DFT results

* gaseous Si2Br6, name: hexabromodisilane: ωB97X-D3(BJ) Hirshfeld partial charge on each bromine atom -0.06 e, Hirshfeld partial charge on each silicon atom 0.17 e
* gaseous B2Br4, name: diboron tetrabromide: ωB97X-D3(BJ) Hirshfeld partial charge on each bromine atom -0.01 e, Hirshfeld partial charge on each boron atom 0.03 e
* gaseous Br2⁺, doublet, cation of: bromine: ωB97X-D3(BJ) Hirshfeld partial charge on each bromine atom 0.50 e, Hirshfeld spin population on each Br atom 0.50